{"formula": "TaVSn2Se8", "sg": "P-1", "xc": "SCAN+rVV10", "magnetization M [μ_B/atom]": 0.2}
{"formula": "Ag3I2ClBr6", "sg": "C2/m, monoclinic", "xc": "PBEsol0", "theoretical E_gap [eV]": 1.9}
{"formula": "SnZnSSe", "sg": "P3m1", "case": "+2% biaxial strain in the (0001) plane", "xc": "LAK", "theoretical lowest direct band-gap energy E_dir [eV]": 1.341}
{"formula": "NbRu3", "sg": "I4/mmm", "case": "-3.6% uniaxial strain along [001], other dimensions held", "xc": "optB88-vdW", "density of states within about 0.2 eV of the Fermi energy [states/eV per atom]": 1.083, "mean carrier speed at the Fermi energy [10⁵ m/s]": 4.403, "strain-induced change in total energy [meV per atom]": 26.06, "uniaxial stress (tension positive) [GPa]": -15.31}
{"formula": "TiNi5", "sg": "P63/mmc", "xc": "TM", "remark": "doubtful: it includes the strain energy of another functional's geometry", "formation energy from the elements [eV atom⁻¹]": -0.2}
{"formula": "Ba2TiGeO6", "sg": "P4/mmm, tetragonal", "xc": "SevenNet-0 (machine-learned potential)", "remark": "without LO-TO splitting", "highest-frequency Γ mode without LO–TO splitting [cm-1]": 640}
{"formula": "R-12 (CCl2F2)", "sg": "Fdd2, orthorhombic", "case": "1 GPa", "xc": "HSE06+D3", "longest Cl–neighbour distance in the first coordination sphere [Å]": 1.736, "volume strain ε_V [%]": -11.23}
{"formula": "Cs2VCl5Br", "sg": "I4mm", "xc": "DFT-HSE06", "magnetization M [μ_B/atom]": 0.1}
{"formula": "intermetallic PtAg15", "sg": "P-6m2, hexagonal", "xc": "PET-OMAD-S (machine-learned potential)", "volume per atom [Å³/atom]": 16}
{"formula": "Ti", "sg": "P6/mmm", "xc": "DFT-r2SCAN", "density of states within about 0.2 eV of the Fermi energy [states/eV per atom]": 0.841, "mean carrier speed at the Fermi energy [10⁵ m/s]": 2.153}
{"formula": "Bi4SSeTe4", "sg": "R3m, rhombohedral", "xc": "r2SCAN+rVV10", "volume per atom [Å³/atom]": 32}
{"formula": "Sc5Sb4S", "sg": "Immm, orthorhombic", "xc": "DFT (LDA)", "density of states within about 0.2 eV of the Fermi energy [states/eV per atom]": 0.291}
{"formula": "KAgC2N2", "sg": "R-3m, rhombohedral", "xc": "DFT-PBEsol", "theoretical E_gap [eV]": 3.3}
{"formula": "Sr2ScBiO6", "sg": "Fm-3m", "xc": "DFT-HSE06", "theoretical lowest direct band-gap energy E_dir [eV]": 4.000}
{"formula": "ScGe2SbTe5", "sg": "P3m1, trigonal", "case": "-2% isotropic strain within the (0001) plane", "xc": "GW (G₀W₀@r2SCAN)", "theoretical lowest direct band-gap energy E_dir [eV]": 0.540}
{"formula": "V3Se2Te4", "sg": "P3m1, trigonal", "case": "FM state", "xc": "r2SCAN+D3(BJ)", "formation energy from the elements [eV atom⁻¹]": -0.5}
{"formula": "barium titanium selenide (BaTiSe3)", "sg": "P4mm, tetragonal", "xc": "DFT-r2SCAN", "volume per atom [Å³/atom]": 26}
{"formula": "In2O2ClBr", "sg": "Pmm2, orthorhombic", "case": "keeping the Tl2O2ClBr lattice", "xc": "GW (G₀W₀@HSE06)", "theoretical E_gap [eV]": 4.2}
{"formula": "NiSi2P3", "sg": "Imm2", "xc": "vdW-DF-C09", "density of states within about 0.2 eV of the Fermi energy [states/eV per atom]": 0.230}
{"formula": "LaIr2GeSi", "sg": "I4mm, tetragonal", "xc": "DFT-PBEsol", "elastic stiffness constant C33 [GPa]": 216.8, "elastic stiffness constant C44 [GPa]": 104.6, "ν (Hill average)": 0.238, "speed of sound (longitudinal, polycrystalline) [km/s]": 4.959, "v_t (polycrystal) [km/s]": 2.909, "θ_D from elastic constants [K]": 368.1}
{"formula": "tungsten silicide WSi8", "sg": "I4/mmm, tetragonal", "xc": "DFT-PBEsol", "volume per atom [Å³/atom]": 14}
{"formula": "calcium bismuth oxide Ca5Bi2O2", "sg": "P4/mmm, tetragonal", "xc": "MS-B86bl", "average electron effective mass [m_0]": 0.19}
{"formula": "intermetallic ZrNi5Ag2", "sg": "I4/mmm, tetragonal", "xc": "MACE-MPA-0 (machine-learned potential)", "volume per atom [Å³/atom]": 14}
{"formula": "Hg2Mg3S4Se", "sg": "R3m", "xc": "SCAN+rVV10", "theoretical lowest direct band-gap energy E_dir [eV]": 0.775}